{"formula": "Si-I", "case": "Y at a substitutional site, charge 0, spin 1/2, about C1 symmetry, nucleus: Si with 4 Si at 2.34 to 2.36 Å, 5.27 Å from the atom with the most spin", "xc": "HSE06 hybrid DFT", "remark": "sensitive to the k-mesh; the isotropic part lacks core polarization", "isotropic HFCC of ²⁹Si [MHz]": -25.0, "anisotropic ²⁹Si hyperfine constant b (A∥ = a + 2b) [MHz]": -3.91}